| Crystal | Space group | System | Functional | Remark | Result |
|---|---|---|---|---|---|
| B2 MgLa | Pm-3m | - | AM05 | - | electronic density of states near the Fermi level (within about 0.2 eV) 0.970 states/eV per atom; avg. Fermi velocity vF 3.872 10⁵ m/s |
| Cd2SnSiAs4 | I-42m | under uniaxial strain of +3.6% in the [100] direction, other dimensions fixed | BEEF-vdW | - | electronic density of states near the Fermi level (within about 0.2 eV) 0.176 states/eV per atom; E(ε) − E(0) 6.666 meV per atom; uniaxial stress σ (positive in tension) 2.245 GPa |
| Sn2AsTe | R-3m | - | optB86b-vdW | - | electronic density of states near the Fermi level (within about 0.2 eV) 0.587 states/eV per atom |
| SnPbGe2 | Pmc21 | - | AM05 | - | electronic density of states near the Fermi level (within about 0.2 eV) 0.092 states/eV per atom |
| Pb2SiGe3 | Cm | - | HSE06 | - | electronic density of states near the Fermi level (within about 0.2 eV) 0.046 states/eV per atom |
| MoNb2W3 | P4/mmm | - | LDA | - | electronic density of states near the Fermi level (within about 0.2 eV) 0.431 states/eV per atom |
| ZrZn2 | P-62m | - | LDA | doubtful: the average over energy may be far from the value at the Fermi level itself, and can even change the other way | electronic density of states near the Fermi level (within about 0.2 eV) 0.393 states/eV per atom |
| Hf2AlC | R3m | - | HSE03 | - | electronic density of states near the Fermi level (within about 0.2 eV) 0.221 states/eV per atom; avg. Fermi velocity vF 6.534 10⁵ m/s |
| NiAuIn2 | P4/mmm | under 10 GPa | HSE06 | doubtful: it relaxed to a cell whose proportions differ from the given one's by over 8% | electronic density of states near the Fermi level (within about 0.2 eV) 0.184 states/eV per atom; avg. Fermi velocity vF 13.03 10⁵ m/s |
| Sn3Si4C3 | R3m | +1% equibiaxial strain in (0001) | r2SCAN+SOC | doubtful | electronic density of states near the Fermi level (within about 0.2 eV) 0.131 states/eV per atom; E(ε) − E(0) 1.769 meV per atom |
| NbIr3Si4 | R3 | - | optB88-vdW | - | electronic density of states near the Fermi level (within about 0.2 eV) 0.425 states/eV per atom |
| NbRu2Cu | P4/mmm | - | TPSS | - | electronic density of states near the Fermi level (within about 0.2 eV) 0.997 states/eV per atom; avg. Fermi velocity vF 3.207 10⁵ m/s |
| TaV2N | C2/m | - | rev-vdW-DF2 | - | electronic density of states near the Fermi level (within about 0.2 eV) 0.608 states/eV per atom; avg. Fermi velocity vF 3.124 10⁵ m/s |
| TiTaNbAl | F-43m | fixed TiTaMoAl cell | SOGGA | - | electronic density of states near the Fermi level (within about 0.2 eV) 0.849 states/eV per atom; avg. Fermi velocity vF 3.109 10⁵ m/s |
| Os3As2 | P-3m1 | +1.5% shear strain between [0001] and [11-20] | r²SCAN | - | electronic density of states near the Fermi level (within about 0.2 eV) 0.663 states/eV per atom; E(ε) − E(0) 1.064 meV per atom; shear stress 1.439 GPa |
| CuNiCo4 | F-43m | fixed TiNiCo4 cell | r2SCAN+rVV10 | - | electronic density of states near the Fermi level (within about 0.2 eV) 0.896 states/eV per atom; DOS spin polarization near EF -69.82 %; maximum site-projected spin moment 2.017 Bohr magnetons |
| AlSe | P63/mmc | - | r2SCAN+D3(BJ) | - | electronic density of states near the Fermi level (within about 0.2 eV) 0.380 states/eV per atom; avg. Fermi velocity vF 5.509 10⁵ m/s; energy per atom referenced to the R3m structure 481.5 meV per atom |
| ZrNi2Si2 | I4/mmm | -0.75% equibiaxial strain in (110) | GAM | - | electronic density of states near the Fermi level (within about 0.2 eV) 0.594 states/eV per atom; E(ε) − E(0) 2.517 meV per atom; average in-plane stress (σxx + σyy)/2 (tensile > 0) -3.698 GPa |
| In3GaTe6 | R3 | - | optB88-vdW | - | electronic density of states near the Fermi level (within about 0.2 eV) 0.193 states/eV per atom |
| SrIrFeB2 | I-4m2 | - | LDA | - | electronic density of states near the Fermi level (within about 0.2 eV) 0.743 states/eV per atom; DOS spin polarization near EF -27.13 %; maximum site-projected spin moment 0.335 Bohr magnetons |
| TaNbW4Mo2 | P-4m2 | - | r²SCAN | - | electronic density of states near the Fermi level (within about 0.2 eV) 0.394 states/eV per atom |
| Ta4NiCo | I422 | uniaxial [001] strain of +1% | r²SCAN | - | electronic density of states near the Fermi level (within about 0.2 eV) 0.894 states/eV per atom |
| Sc2HfInC | P4/mmm | +1.5% uniaxial strain along [110] | r2SCAN+rVV10 | - | electronic density of states near the Fermi level (within about 0.2 eV) 0.395 states/eV per atom |
| V3MoSi2 | Cmmm | - | HSE06 | - | electronic density of states near the Fermi level (within about 0.2 eV) 0.534 states/eV per atom |
| Nb2Co | I4/mcm | - | HSE06 | - | electronic density of states near the Fermi level (within about 0.2 eV) 0.610 states/eV per atom |
| HfNb2WP4 | Pmm2 | - | OFR2 | - | electronic density of states near the Fermi level (within about 0.2 eV) 0.341 states/eV per atom |
| CaYCu2Ge2 | P-3m1 | - | r²SCAN | doubtful: it relaxed to a cell whose proportions differ from the given one's by over 8% | electronic density of states near the Fermi level (within about 0.2 eV) 0.404 states/eV per atom; Hill shear modulus 39.49 GPa; Young's modulus (Voigt–Reuss–Hill average) 100.8 GPa; single-crystal elastic constant C11 157.7 GPa; single-crystal elastic constant C12 63.09 GPa; single-crystal elastic constant C13 54.93 GPa |
| Mo3S5Te | P3m1 | - | revTPSS | - | electronic density of states near the Fermi level (within about 0.2 eV) 0.357 states/eV per atom |
| MnAl2 | P4/mmm | - | r²SCAN | - | electronic density of states near the Fermi level (within about 0.2 eV) 0.435 states/eV per atom; avg. Fermi velocity vF 5.136 10⁵ m/s; DOS spin polarization near EF -24.54 %; maximum site-projected spin moment 2.267 Bohr magnetons |
| In3BN4 | P-43m | under 9 GPa | PBEsol | - | electronic density of states near the Fermi level (within about 0.2 eV) 0.036 states/eV per atom |
| MgScCu4 | F-43m | - | MS-B86bl | - | electronic density of states near the Fermi level (within about 0.2 eV) 0.505 states/eV per atom |
| Al2AgCu5 | P4/mmm | - | HSE06 | - | electronic density of states near the Fermi level (within about 0.2 eV) 0.235 states/eV per atom |